Computed values

Task: estimate the PBEsol+SOC result for ScFeC2 [Amm2].
Answer: DOS near EF (about ±0.2 eV) 0.539 states/eV per atom, largest local spin magnetic moment μ_spin 0.901 μ_B and magnitude of the largest atomic orbital magnetic moment 0.024 μ_B

Q: What does r2SCAN+D3(BJ) give for C₆I₆ [#14]?
A: The conduction-band effective mass is 0.65 mₑ.

Q: What does r2SCAN+D3(BJ) give for C₄H₈I₄Sn [#114] (at 3 GPa)?
A: The dilatation ΔV/V is -14.80 %.

Q: What does PET-OMat-S (machine-learned potential) give for La₆GdSe₈ [#225] (-1.2% biaxial strain in the (001) plane)?
A: The volume per atom is 29.3 Å^3/atom.